(111) face of bare aluminum, ordered monolayer of the phosphonic acid C12H24F3O3P (R-PO(OH)2 → RPO3H* + ½ H2, R = 12,12,12-trifluorododecyl) by optB88-vdW on rev-vdW-DF2 geometries (remark: this kind of calculation missed its lab check) -> energetically most favorable coverage on a per-molecule basis (out of 3.63, 4.15 and 4.84) 3.63 molecules/nm²
bare WC(0001), ending in W, ordered monolayer of the phosphonic acid C18H39O3P (R-PO(OH)2 → RPO3H* + ½ H2, R = octadecyl) by rev-vdW-DF2 (remark: this kind of calculation missed its lab check) -> energetically most favorable coverage on a per-molecule basis (out of 3.42, 3.9 and 4.55) 4.55 molecules/nm²
bare rutile SnO2(110), ordered monolayer of the thiol C6H6S (R-SH → RS* + H*, R = phenyl, H* on a surface anion) by r2SCAN+rVV10 on rev-vdW-DF2 geometries (remark: this kind of calculation missed its lab check; sensitive to the slab's thickness) -> energetically most favorable coverage on a per-molecule basis (out of 2.33, 3.11 and 4.66) 2.33 molecules/nm²
(111) face of bare nickel, ordered monolayer of the thiol C11H25NS (R-SH → RS* + ½ H2, R = 11-aminoundecyl) by BEEF-vdW on rev-vdW-DF2 geometries (remark: this kind of calculation missed its lab check) -> energetically most favorable coverage on a per-molecule basis (out of 3.85, 4.81 and 5.5) 3.85 molecules/nm²